DFT results

Crystal & Symmetry & Case & Functional & Result \\
\hline
TiSnPtSe6 & Cm & - & PET-OMat-S+D3(BJ) (machine-learned potential) & volume per atom 22 Å^3/atom \\
AlGaAs2 & P3m1 & (11-20) surface, 16.0 Å film & DFT-LDA & ionization potential (IP) 5.3 eV \\
zinc-blende SiGe & F-43m & (110) surface, 3.9 Å film, hydrogen-capped & vdW-DF-cx & ionization potential (IP) 5.0 eV \\
Al3P2As & P1 & neutral P vacancy (site 4 of 4), 24-atom cell & DFT (PBE) & average outward displacement of the defect's nearest neighbors -0.122 Å; maximum host-atom displacement 0.399 Å \\